First-principles data

With r²SCAN, we obtain for the (101) surface plane of tetragonal CrPd5As (chromium palladium arsenide) (space group P4/mmm, #123) (terminated by a half-occupied layer of Pd over Pd and Pd) a mean in-plane tensile surface stress of 1.1 N/m.
Calculations on the antiperovskite La3InO (110) surface (space group Pm-3m, #221) (terminated by a half-occupied layer of La over LaInO) with r²SCAN+rVV10 yield a mean in-plane tensile surface stress of 0.5 N/m.
With r²SCAN, we obtain for the (100) surface of CrThS3 (space group Pnma) (ending in 2 S over Th and S) a mean in-plane tensile surface stress of 0.7 N/m.
With r²SCAN, we obtain for the (110) surface plane of monoclinic AgAuS4 (silver gold sulfide) (space group P2/c, #13) (terminated by S over S) a mean in-plane tensile surface stress of 0.1 N/m.
Calculations on the (100) surface plane of tetragonal TiV2N (titanium vanadium nitride) (space group P4/nmm, #129) (terminated by TiV2N over TiV2N) with r²SCAN yield a mean in-plane tensile surface stress of 1.4 N/m.
With r²SCAN, we obtain for the (10-10) surface plane of hexagonal Ti2InC (titanium indium carbide) (space group P63/mmc, #194) (terminated by In (out of Ti2In) over 2 Ti (out of Ti2In) and 2 C) a mean in-plane tensile surface stress of 1.6 N/m.
With r²SCAN, we obtain for the (110) surface plane of orthorhombic NaAuO2 (sodium gold oxide) (space group Cmcm, #63) (terminated by Na over 2 O) a mean in-plane tensile surface stress of -0.5 N/m.
With r²SCAN+U, we obtain for the (100) surface plane of cubic MnTiF6 (manganese titanium fluoride) (space group Fm-3m, #225) (terminated by F over MnTiF4) a mean in-plane tensile surface stress of 0.9 N/m.
Calculations on the (10-1) surface plane of monoclinic BiIrO4 (bismuth iridium oxide) (space group P21/c, #14) (terminated by Bi over IrO) with r²SCAN yield a mean in-plane tensile surface stress of -0.4 N/m.
With r²SCAN, we obtain for the (001) surface of ZrFe2Si2 (space group I4/mmm) (ending in half a plane of Zr over Si) a mean in-plane tensile surface stress of 1.7 N/m.
With r²SCAN, we obtain for the ilmenite AgBiO3 (0001) surface (terminated by Ag over 3 O) a mean in-plane tensile surface stress of -0.9 N/m.
Calculations on the (100) surface of BiPdTe (space group P213) (ending in BiTe over 2 Pd) with r²SCAN+rVV10 yield a mean in-plane tensile surface stress of 0.9 N/m.
With r²SCAN, we obtain for the (11-1) surface of Ag2CO3 (space group P21/m) (ending in Ag over 2 O) a mean in-plane tensile surface stress of 0.4 N/m.
Calculations on the (011) surface plane of orthorhombic CaPd5P2 (calcium palladium phosphide) (space group Immm, #71) (terminated by a half-occupied layer of Ca over Pd) with r²SCAN yield a mean in-plane tensile surface stress of 1.3 N/m.
With r²SCAN, we obtain for the (101) surface plane of triclinic CuV2O6 (copper vanadium oxide) (space group P-1, #2) (terminated by O over 2 O) a mean in-plane tensile surface stress of 1.0 N/m.
Calculations on the cubic BaNbO3 (111) surface (terminated by a half-occupied layer of Nb over BaO3) with r²SCAN yield a mean in-plane tensile surface stress of -1.7 N/m.